Relaxed structures from a DFT study of a free-standing (101) film of 6 cation layers cut from tetragonal (P42/nmc) HfO2; indexed on a 3.6 × 3.6 × 5.2 Å cell, bare, doped with 1 Ba for Hf and 1 O vacancy per 45 Å² cell

They can include metastable forms, forms that only their symmetry keeps from distorting, and reference structures, such as a clean host or a free molecule. Many lattices were held, and may come from another functional. Learned potentials proposed many of the starting structures, and made any amorphous part.

A film (1 Ba, 23 Hf and 47 O atoms), relaxed in r2SCAN+rVV10:
71
Lattice="7.1306 0 0 3.5653 6.2695 0 0 0 31.2" pbc="T T F"
O 8.637 4.414 6.991
O 6.894 0.59 7.423
O 5.429 3.693 7.351
O 3.561 0.427 7.703
Hf 3.212 4.769 7.948
Hf 5.191 1.824 8.039
Hf 7.11 4.671 8.247
Hf 1.697 1.257 8.323
O 3.192 2.77 8.413
O 7.369 2.638 8.848
O 5.016 5.624 9.015
O 9.029 5.28 9.366
O 5.162 1.953 9.99
O 1.958 1.412 10.381
O 6.869 4.55 10.476
Hf 7.08 2.44 10.915
O 3.775 4.39 11.224
Hf 5.337 5.727 11.192
Hf 3.625 2.403 11.341
Hf 8.875 5.306 11.403
O 6.964 0.477 11.52
O 3.788 0.4 11.876
O 8.659 3.322 11.985
O 5.643 2.724 12.328
O 5.623 5.428 13.283
O 3.434 2.443 13.401
O 8.675 5.425 13.604
Hf 3.56 0.456 14.219
Ba 7.143 0.586 14.152
Hf 5.291 3.451 14.196
Hf 9.091 3.572 14.445
O 7.17 3.239 14.587
O 3.762 4.422 15.058
O 5.034 1.536 15.216
O 2.038 1.631 15.236
O 6.74 5.938 16.068
O 8.931 4.135 16.472
O 5.555 3.608 16.707
O 7.093 0.237 16.759
Hf 1.911 1.164 17.228
Hf 3.747 4.465 17.173
Hf 5.548 1.57 17.313
O 3.573 2.258 17.478
Hf 7.232 4.556 17.479
O 7.474 2.434 17.922
O 5.403 5.628 18.264
O 8.44 6.124 18.32
O 3.143 4.204 19.148
O 5.429 2.217 19.423
O 2.083 1.585 19.601
O 7.14 4.431 19.656
Hf 7.381 2.411 20.114
Hf 9.043 5.498 20.199
O 7.189 0.298 20.292
Hf 3.705 2.631 20.348
Hf 5.592 5.828 20.322
O 3.889 0.441 20.931
O 8.929 3.615 21.227
O 4.916 4.145 21.3
O 6.715 2.265 22.066
O 1.866 0.217 22.424
O 9.239 5.839 22.45
O 3.584 2.447 22.523
Hf 3.906 0.44 23.004
Hf 5.375 3.53 23.195
Hf 9.161 3.773 23.243
Hf 7.271 0.766 23.34
O 7.151 4.682 23.578
O 3.791 4.658 23.987
O 5.36 1.584 24.113
O 1.286 2.169 24.209
